First-principles data

According to r²SCAN and r²SCAN+rVV10, Ge2OF2 in C2/m (remark: has imaginary modes) has an ion-clamped dielectric constant of 3.68, an index of refraction of 1.92, an optical birefringence of 0.091, a normal-incidence reflectance below the band gap of 0.099, an αe of 8.89 Å³ per formula unit and a frequency of the highest polar LO mode of 678 1/cm.

According to HSE06 hybrid DFT, CH3Cl3Te in P21/c has an ion-clamped dielectric constant of 3.43, an index of refraction of 1.85, an optical birefringence of 0.219, a normal-incidence reflectance below the band gap of 0.089 and an αe of 15.7 Å³ per formula unit.

At the r²SCAN+rVV10 and HSE06 level, GdOBr in P4/nmm shows an ion-clamped dielectric constant of 4.03, an ionic dielectric constant ε_ion of 8.17, an index of refraction of 2.01, an optical birefringence of 0.121, a normal-incidence reflectance below the band gap of 0.112 and an αe of 7.32 Å³ per formula unit.

According to HSE06 hybrid DFT, Ba2CoRuO6 in C2/m has an ion-clamped dielectric constant of 5.95, an index of refraction of 2.44, an optical birefringence of 0.410, a normal-incidence reflectance below the band gap of 0.175 and an αe of 19.8 Å³ per formula unit.

At the HSE06 hybrid DFT level, Ca2FeTeO6 in P-1 shows an ion-clamped dielectric constant of 3.76, an index of refraction of 1.94, an optical birefringence of 0.018, a normal-incidence reflectance below the band gap of 0.102 and an αe of 13.8 Å³ per formula unit.

At the HSE06 hybrid DFT level, Cs3TiF7 in P4/mbm shows an ion-clamped dielectric constant of 2.26, an index of refraction of 1.50, an optical birefringence of 0.014, a normal-incidence reflectance below the band gap of 0.040 and an αe of 15.8 Å³ per formula unit.

According to HSE06 hybrid DFT, Cs2Ni(SO4)2·6H2O in P21/c has an ion-clamped dielectric constant of 2.26, an index of refraction of 1.50, an optical birefringence of 0.009, a normal-incidence reflectance below the band gap of 0.041 and an αe of 25.3 Å³ per formula unit. Measurements on Cs2Ni(SO4)2·6H2O (P21/c) find a refractive index of 1.5087 (Tutton's salt, at 589 nm, least principal value) and a size of the birefringence of 0.0075 (monoclinic Tutton's salt, single crystal, at 589 nm).

According to r²SCAN and r²SCAN+rVV10, PdSe6Br2 in P-1 has an ion-clamped dielectric constant of 7.88, an ionic dielectric constant ε_ion of 1.96, an index of refraction of 2.81, an optical birefringence of 0.806, a normal-incidence reflectance below the band gap of 0.225 and an αe of 39.9 Å³ per formula unit.

At the r2SCAN meta-GGA level, Al4GeS7 in Pmn21 shows an ion-clamped dielectric constant of 4.64, an ionic dielectric constant ε_ion of 3.78, an index of refraction of 2.15, an optical birefringence of 0.086, a normal-incidence reflectance below the band gap of 0.134 and an αe of 37.5 Å³ per formula unit.

At the r2SCAN meta-GGA level, stannite-type CuZn2InS4 shows an ion-clamped dielectric constant of 6.59, an ionic dielectric constant ε_ion of 2.99, an index of refraction of 2.57, an optical birefringence of 0.028, a normal-incidence reflectance below the band gap of 0.193 and an αe of 25.3 Å³ per formula unit.

According to r²SCAN+U+rVV10 and HSE06, Mn5TiO12 in C2/m has an ion-clamped dielectric constant of 6.18, an ionic dielectric constant ε_ion of 11.3, an index of refraction of 2.49, an optical birefringence of 1.067, a normal-incidence reflectance below the band gap of 0.182 and an αe of 28.8 Å³ per formula unit.

At the r2SCAN meta-GGA level, Ba2Y(CO3)2F3 in Pbcn shows an ion-clamped dielectric constant of 2.73, an ionic dielectric constant ε_ion of 5.96, an index of refraction of 1.65, an optical birefringence of 0.043, a normal-incidence reflectance below the band gap of 0.061 and an αe of 17.0 Å³ per formula unit.